Q: What does r2SCAN with HSE06 band edges give for a F_{i} center in AlYF6 (Fm-3m, #225)?
A: The emission FWHM at 300 K for electron capture in charge state 0 is 1.03 eV.